Task: estimate the GGA-PBEsol result for a neutral Li vacancy (next to 1 As, 4 Li and 3 Sb) in Li6SbAs in R-3m (32-atom cell, from the pure elements).
Answer: formation energy 0.94 eV

Task: estimate the WC result for a neutral Cs vacancy in double perovskite Cs2AgSbCl6 in Fm-3m (30-atom cell, from the pure elements) (remark: doubtful: it includes the strain energy of another functional's geometry).
Answer: formation energy 4.81 eV